Simulation summary

amorphous HfO2 with 6.7 OH/nm², reaction O-H* + HfCl4 → O-HfCl3* + HCl at a full inhibitor layer of iodoethane (bound by EtI → C2H5* + I*; 1.7 per nm²), less one molecule per cell,, 1.19 nm² supercell, gas pressure 10 Pa / transition-state theory on r2SCAN+rVV10 (remark: not checked against measurements; one patch of a glass that a learned potential made; with estimated vibrations) / log10 of the site-normalised net rate (s⁻¹) at 150 °C, parallel reactions not considered -5.0 / log10 of the site-normalised net rate (s⁻¹) at 250 °C, parallel reactions not considered -1.5 / log10 of the site-normalised net rate (s⁻¹) at 350 °C, parallel reactions not considered 0.8
1T-HfSe2 monolayer, free-standing, with one top-side Se point vacancy and one Bi atom, deposited from above, final relaxed position / r2SCAN+rVV10 / Bader effective charge of Bi, positive for electron loss -0.51 e / m_Hirshfeld(Bi) 0.43 μB / total spin moment of the cell 1 μB / nearest-neighbor Bi–Hf distance 2.97 angstrom
gas-phase dissociative ionization e⁻ + Ta(O)Me3 → Ta(O)Me2 + CH3⁺ + 2 e⁻ / CCSD(T)//ωB97X-D3(BJ) (remark: not checked against measurements) / 0 K thermochemical limit for the reaction 13.28 eV
LuAuIn intermetallic [P-62m], after r2SCAN structural relaxation / HSE06 + Boltzmann transport with a constant mean free path (remark: not checked against measurements) / orbital magnetoresistance with the field perpendicular to the current (three-axis average, field × mean free path = 100 T nm) 1.5 % / orbital magnetoresistance with the field perpendicular to the current (three-axis average, field × mean free path = 1000 T nm) 34 % / orbital LMR at B × MFP = 100 T nm (mean of three axes) 0.77 % / orbital LMR at B × MFP = 1000 T nm (mean of three axes) 13 %
3C-SiC:In (F-43m, [In] = 3.0×10²¹ cm⁻³, 6.25% of C sites), non-SOC calculation, ordered array of neutral impurities, host at its undoped r2SCAN lattice constants / HSE06 on r2SCAN geometries (remark: not checked against measurements; the valence band edge is ill-defined) / shift of the lowest VBM sublevel (doped − undoped) -0.568 eV / share of the valence-band-edge spectral weight in the lowest split level 68 % / change in energy with doping of the next-to-lowest level arising from valence band edge splitting 2.147 eV / share of the valence-band-edge spectral weight in the second-lowest split level 23 %
gaseous MoH2Cl2, name: dichlorodihydridomolybdenum / r2SCAN-D4//ωB97X-D3(BJ) (remark: the singlet is spin-contaminated, so the true gap is probably about twice this) / S–T gap E_singlet − E_triplet (without ZPVE) 0.37 eV
O-deficient t-Hf0.5Zr0.5O2 (P42/nmc) with 3.12% of O sites vacant and uncompensated, epitaxial constraint: polar phase (111), biaxial strain -2%, orientation of lowest energy for this phase, 1 SQS, Hf16Zr16O62 / r2SCAN+rVV10 (remark: the tetragonal cell is distorted, and is tetragonal only on average; the atoms moved further after the cell was relaxed, which leaves some stress) / crystallographic density 8.337 g/cm^3 / effective polar-mode frequency 218 1/cm
GaAs [F-43m], N on As's site at the coherent twin boundary on (111), a rotation twin, charge 0, relative to its site in the bulk / PBEsol on rescaled r2SCAN geometries (VASP) (remark: not checked against measurements) / E_seg (hexagonal stacking, 1.2 Å from the fault midplane toward the cation face) 0.004 eV / relative defect energy ΔE at a cubic (k) site 2.1 Å from the fault mid-plane towards the anion-polar face 0.009 eV / site energy ΔE in a cubic stacking environment, 4.5 Å from the centre of the planar defect towards the cation-terminated face 0.004 eV
MoOCl4 adsorbed on the Mo(110) surface / r2SCAN+rVV10//rev-vdW-DF2 (remark: the same calculation in rev-vdW-DF2 missed its lab check; some starts fell apart, so it may be short-lived) / adsorption energy ΔE_ads (exothermic negative) -6.79 eV / formation energy w.r.t. Mo(s) + HCl(g) + H2O(g) + H2(g) -7.48 eV
wurtzite aluminum nitride, interstitial platinum, optimal growth conditions for doping, Pt at -0.25 eV on a chemical-potential scale where the pure element is 0 / r2SCAN with HSE06 band edges (remark: a lower state may be missing; not checked against measurements) / energy of formation for net charge +1 with the electron chemical potential at the VBM 6.02 eV / energy of formation for net charge 0 with the electron chemical potential at the VBM 7.97 eV / energy of formation for net charge -1 with the electron chemical potential at the VBM 13.26 eV / energy of formation for net charge -3 with the electron chemical potential at the VBM 24.81 eV / formation energy with the Fermi level at midgap 7.97 eV
gas-phase dissociation ZrCp(OH)3 → ZrCp(OH)2 + OH / B2GP-PLYP-D3(BJ)//ωB97X-D3(BJ) (remark: not checked against measurements) / bond cleavage energy at 0 K 5.06 eV
the first intermediate in the aqueous cleavage of the Hf-N bond of Hf(NH2)3-NHHf(NH2)3 (a cluster model of a nitrogen-rich nitride of Hf) by H2O2 (keeping its O-O bond), 3 further explicit waters, etchant at 1 mol/L, a path on which the metal first binds the new group; at this point: with the bond whole and a new group other than water on the metal / ωB97M-V/SMD//B3LYP-D4 / Hf–N(leaving group) Wiberg bond index 0.46 / IAO charge on the central Hf atom 1.49 e / IAO partial charge of the leaving nitrogen atom -0.95 e
the third transition state in the aqueous cleavage of the Si-Ge bond of SiH2(GeH3)-GeH3 (a cluster model of SiGe) by NH2O⁻, 3 further explicit waters, etchant at 1 mol/L, associative path; at this point: Si-O forms and H transfer / ωB97M-V/SMD//B3LYP-D4 / IAO charge on the central Si atom 0.89 e / IAO partial charge of the leaving germanium atom -0.11 e / Si-O WBO (bond being formed) 0.39
the reaction P2* → 2 P* on Ru(10-15) / harmonic transition-state theory on optB88-vdW//rev-vdW-DF2 (remark: the same calculation in rev-vdW-DF2 missed its lab check on barriers; the saddle has no imaginary mode on a rigid slab) / log10 of the forward rate constant in s⁻¹ at 200 °C 12.7 / log10 of the forward rate constant in s⁻¹ at 300 °C 12.7 / log10 of the forward rate constant in s⁻¹ at 400 °C 12.6 / log10 of the backward rate constant in site⁻¹ s⁻¹ at 300 °C and unit coverages -2.6
electron-impact ion-pair formation of Zr⁺ and F⁻ from gas-phase ZrF / ωB97M-V//ωB97X-D3(BJ) (remark: not checked against measurements; a ground state's spin is unsure; an atom's spin-orbit lowering may be too small) / 0 K thermochemical limit for the reaction 9.58 eV
α-cristobalite SiO2(101) with 4.9 Si-H per nm², recoil ejection of SiH from the surface, COM kick to SiH along the outward normal, E_recoil = 23.13 eV, 3 Si-O bonds to slab, group's Si at depth 1.35 Å from topmost atom, A_cell = 1.63 nm², T = 0 K, one run / r2SCAN molecular dynamics / z(55.09 fs) − z(0) for SiH 3.51 angstrom / z(69.96 fs) − z(0) for SiH 4.01 angstrom / z(86.58 fs) − z(0) for SiH 4.51 angstrom
W on In's site near the interface of amorphous Al2O3 on amorphous In3GaZn2O8, 0.3 Å into the amorphous In3GaZn2O8 from interface 1 / TASK (remark: one site in one model; a metastable level in HSE06; the glass itself may hold the carrier; the same calculation in HSE06 missed its lab check) / +2/+1 trap level above the valence band edge of amorphous In3GaZn2O8 1.75 eV
amorphous InGaZnO4 of low density (5.24 g/cm³), In atom (bonded to 5 O; 3.52 Å from the defect) at interstitial H (charge -1; as H on metal; nearest metals Zn at 1.6 Å, Zn at 2.6 Å, Ga at 2.7 Å, Zn at 3.1 Å and In at 3.1 Å) / DFT-r2SCAN (remark: not checked against measurements; a learned potential made the glass; usually not the lowest form at this charge; without the cell's charged background, about 0.2 eV higher per unit of positive charge; with the core hole its sign may differ) / In 1s BE shift (initial state only) vs. mean In BE of the defect-free film -0.18 eV / change in the atom's initial-state In 1s binding energy on introducing the defect -0.14 eV
one Sc atom on free-standing graphene with a divacancy whose 4 rim atoms are replaced by N / RPBE on r2SCAN+rVV10 geometries (remark: the same calculation in r2SCAN+rVV10 missed its lab check) / binding energy at the global-minimum site with respect to the free atom, positive if bound 7.41 eV / penetration transition-state energy vs. free atom -6.30 eV / energy at the most stable site relative to an adatom on the pristine sheet -6.55 eV / transition-state energy of through-layer migration, adatom on the pristine layer as reference -5.44 eV
non-crystalline In-Zn oxide of metal composition In:Zn = 1:3, O atom (bonded to 2 In and 2 Zn; 2.87 Å from the defect) at interstitial H (charge -1; as a hydroxyl; nearest metals Zn at 2.6 Å, In at 2.7 Å, In at 2.8 Å, Zn at 2.9 Å and Zn at 2.9 Å) / HSE06 on r2SCAN geometries (remark: such values missed their lab check; a learned potential made the glass; it may ionize in a larger cell; metals trap two of the electrons, and in HSE06 such forms are almost never as stable as charge +1; the sign means little, as η is near 1) / ¹⁷O quadrupole coupling C_Q (eQV_zz/h) 2.18 MHz
gaseous SnF4(NMe3), name: tetrafluoro(trimethylamine)tin / ωB97M-V//ωB97X-D3(BJ) / contribution of nitrogen 2p atomic orbitals to the molecular orbital that loses an electron on vertical ionization 48 % / contribution of hydrogen 1s atomic orbitals to the molecular orbital that loses an electron on vertical ionization 18 % / contribution of fluorine 2p atomic orbitals to the molecular orbital that loses an electron on vertical ionization 16 % / contribution of carbon 2p atomic orbitals to the molecular orbital that loses an electron on vertical ionization 10 % / r_rms of the orbital vacated on vertical ionisation 1.9 angstrom
the aqueous reaction HF + Ge(OH)3(GeH3) → GeH4 + GeF(OH)3, undissociated molecules at 1 mol/L in pure water, no explicit solvent / DLPNO-CCSD(T)/CBS//B3LYP-D4 plus ωB97M-V/SMD solvation (remark: checked against only a few measurements; the continuum hydrates HF too weakly) / reaction Gibbs energy ΔrG at 25 °C -25.2 kJ/mol
amorphous 1:1:2 indium-gallium-zinc oxide, In atom (neighbours O at 2.11, 2.11, 2.19, 2.23 and 2.32 Å; nearest metal Zn at 2.95 Å; 2.37 Å from the defect) at an O vacancy (charge +1; the missing O was bonded to 3 In and 1 Zn; nearest metals In at 2.0 Å, Zn at 2.0 Å, In at 2.4 Å, In at 2.8 Å and Zn at 3.7 Å) / DFT-r2SCAN (remark: not checked against measurements; a learned potential made the glass; this method's Ga and In couplings were 30 to 70% too small in two measured radicals; the isotropic part lacks core polarization; this form is never the stable one in HSE06) / isotropic hyperfine parameter a for In-115 340 MHz / ¹¹⁵In hyperfine coupling tensor principal component (smallest in magnitude) 327 MHz / principal hyperfine parameter Aii of ¹¹⁵In (second largest in magnitude) 329 MHz / largest-magnitude principal value of the ¹¹⁵In hyperfine tensor 365 MHz
zinc-blende ZnSe [F-43m], interstitial Ti, with the pure elements as reservoirs / r2SCAN with HSE06 band edges (remark: a lower state may be missing; not checked against measurements) / formation energy with the Fermi level at midgap 1.08 eV / favoured charge state with the Fermi energy at the middle of the band gap 2 e